Computed values

With r2SCAN, we obtain for trigonal BaGeO6Te [P312] a shear modulus of 50 GPa and a Young's modulus of 129 GPa.